Simulation summary

When D019 Fe3Sn in P63/mmc (+3.6% shear strain between [11-20] and [0001]) is calculated with SevenNet-0 (machine-learned potential), the lowest optical phonon frequency at Γ (imaginary shown as negative) is 70.23 1/cm.

We ran DFT (PBEsol) on Na3MnH6 in #148 ((11-20) in-plane biaxial strain of -2.4%) and found that its magnetization M is 0.20 Bohr magnetons per atom.

We ran HSE06 hybrid DFT on Ga3PAs2 in #44 and found that its calculated minimum direct energy gap is 1.825 eV.

When NbAu2Zn3 in #123 is calculated with HSE06 hybrid DFT, the calculated E_gap is 0.00 eV.

We ran DFT-LDA on HfIr2Zn in #225 and found that its electronic density of states near the Fermi level (within about 0.2 eV) is 0.123 states/eV per atom.

When Co2HfGa in P4/mmm (+1.5% biaxial strain in the (001) plane) is calculated with LAK, the calculated E_gap is 0.00 eV.

We ran HSE06 hybrid DFT on MnPb2 in #140 (in the unit cell of MnSn2) and found that its magnetization M is 1.34 Bohr magnetons per atom.

We ran HISS on SrLi2Al3 in #191 (remark: without LO-TO splitting) and found that its ω_max(Γ) is 435 1/cm.

When ordered Sn0.5Ge0.25Si0.25 in #160 is calculated with DFT-LDA, the bulk elastic modulus is 60 GPa.

We ran DFT (PBEsol) on NaLiTe in #129 and found that its lowest optical phonon frequency at Γ (imaginary shown as negative) is 69.30 1/cm, its average κ_L at 300 K is 2.416 W/(m K), its 300 K lattice thermal conductivity (LTC) transverse to the c axis is 2.545 W/(m K), its c-axis lattice thermal conductivity at 300 K is 2.159 W/(m K), its mean κ_lat of the monoisotopic crystal at T = 300 K is 2.512 W/(m K) and its average high-frequency dielectric constant is 5.308.

When IrPt5 in #10 is calculated with DFT-LDA, the mean atomic volume is 14.6 Å^3/atom.

When zinc-blende cadmium oxide is calculated with r2SCAN meta-GGA, the cell length a is 5.094 Å, the crystal density is 6.453 g/cc, the ⟨d_NN⟩ is 2.206 Å and the mean interatomic distance between cadmium and its 4 nearest neighbouring atoms is 2.206 Å. When CdO (rock-salt, Fm-3m) is measured, the density is 8.15 g/cm³.

We ran HSE06 hybrid DFT on Heusler MnFe2Si (+1.5% [001] uniaxial strain, lateral dimensions fixed) and found that its electronic density of states near the Fermi level (within about 0.2 eV) is 0.594 states/eV per atom, its electron spin polarization in an energy window around E_F is -55.89 % and its largest local magnetic moment (spin contribution) is 3.567 μB.

When Mg2ZnCdPt2O8 in #44 (uniaxially strained by -1% along [010]) is calculated with HLE17, the calculated E_gap is 1.64 eV.

We ran r2SCAN meta-GGA on Ba2Sr2As2O in #139 and found that its θ_D from elastic constants is 266.1 K.

When ordered Ba0.8Sr0.2Te in #139 is calculated with HSE06 hybrid DFT (remark: without LO-TO splitting), the ω_max(Γ) is 131 1/cm.

When Mg2Cu2SnSb in #115 is calculated with DFT (PBEsol), the crystal density is 5.939 g/cc, the ⟨d_NN⟩ is 2.663 Å, the mean interatomic distance between tin and its 4 nearest neighbouring atoms is 2.663 Å and the mean interatomic distance between antimony and its 4 nearest neighbouring atoms is 2.664 Å.

When Ag3Y6Al2In in #71 (in the unit cell of Mg3Y6Al2In) is calculated with DFT (PBEsol) (remark: without LO-TO splitting), the ω_max(Γ) is 226 1/cm.

When ordered Ti0.5Zr0.5Zn in #123 is calculated with HSE06 hybrid DFT, the G_H is 57.97 GPa, the modulus of elasticity (Hill average) is 148.9 GPa, the elastic stiffness coefficient c11 is 149.0 GPa, the elastic stiffness coefficient c12 is 97.68 GPa, the elastic stiffness coefficient c13 is 96.38 GPa and the elastic stiffness coefficient c33 is 156.9 GPa.

We ran DFT-LDA on PbSnSTe in #11 and found that its E_form is -0.41 eV per atom.

When Hf2TiTe6 in #164 is calculated with rVV10, the electronic density of states near the Fermi level (within about 0.2 eV) is 0.406 states/eV per atom, the G_H is 19.50 GPa, the modulus of elasticity (Hill average) is 48.25 GPa, the elastic stiffness coefficient c11 is 72.00 GPa, the elastic stiffness coefficient c12 is 16.12 GPa and the elastic stiffness coefficient c13 is 15.58 GPa.

We ran HSE06 hybrid DFT on Ni7Cu in #225 (remark: doubtful) and found that its electronic density of states near the Fermi level (within about 0.2 eV) is 0.289 states/eV per atom.

We ran DFT (PBEsol) on RbNaMgO2 in C2/c (+3% biaxial strain in the (001) plane) and found that its mean atomic volume is 16.5 Å^3/atom.

We ran HISS on CaZnVO4 in Imma and found that its magnetization M is 0.14 Bohr magnetons per atom.

When NbV2RuN4 in #156 is calculated with AM05 (remark: doubtful: it includes the strain energy of another functional's geometry), the E_form is -0.73 eV per atom.

We ran WC on rubidium hexafluorotantalate (RbTaF6) in #225 (uniaxially strained by +1% along [001]) and found that its mean atomic volume is 25.9 Å^3/atom.

We ran r2SCAN meta-GGA on In4P3Sb in Amm2 (-0.75% biaxial strain in the (100) plane) and found that its mean atomic volume is 27.7 Å^3/atom.

When ordered AlAs0.5Sb0.5 in #160 is calculated with r2SCAN meta-GGA (remark: without LO-TO splitting), the ω_max(Γ) is 361 1/cm.

When BaSrCa2Sb2O in #107 is calculated with DFT (PBEsol), the calculated minimum direct energy gap is 0.531 eV.

We ran HSE06 hybrid DFT on Y2Ag2Te in P-6m2 (on the lattice of Y2Cu2Te) and found that its lowest optical phonon frequency at Γ (imaginary shown as negative) is -81.94 1/cm.

When dimolybdenum carbide (Mo2C) in #162 is calculated with DFT (PBEsol), the E_form is -0.19 eV per atom. Experiment gives Mo2C (phase not stated) a formation enthalpy of -11 kcal/mol (298 K, combustion calorimetry).

When ordered Sn0.25Si0.75 in #164 (+4.5% [0001] uniaxial strain, lateral dimensions fixed) is calculated with r2SCAN meta-GGA, the ⟨d_NN⟩ is 2.466 Å, the shortest Si–neighbor distance in the first coordination shell is 2.429 Å and the longest Si bond length in the first coordination shell is 2.710 Å.